DFT results

When SnLiS2 (space group R-3m) is calculated with r2SCAN meta-GGA, the EFG V_zz (Li) is 0.00 ×10²¹ V/m², the EFG V_zz (Sn) is 0.76 ×10²¹ V/m², the asymmetry parameter of the electric field gradient at Sn is 0.00, the EFG V_zz (S) is 1.52 ×10²¹ V/m², the asymmetry parameter of the electric field gradient at S is 0.00 and the S quadrupolar coupling magnitude is 2.55 MHz.